First-principles data

r²SCAN ΔSCF on r²SCAN+rVV10 geometries gives a surface O atom (bonded to 3 Hf, and to Cl of the adsorbate; 0.5 Å below the adsorbate-free surface's top heavy atom) beside intact adsorbed ClF3 on clean (1̄11)-oriented monoclinic HfO₂ surface (coverage = 0.76/nm2) (remark: its lab check passed, but had no case like this; at best metastable, as a reacted form is lower) a core-level O 1s binding energy (from the vacuum level of the adsorbate-free surface, calibrated to one measured line) of 536.27 eV, a core-level O 1s binding-energy shift (relative to the substrate's own line) of 0.79 eV, an initial-state part of the O 1s shift (relative to the substrate's own line) of 0.97 eV and a final-state (screening) part of the O 1s shift (relative to the substrate's own line) of -0.18 eV.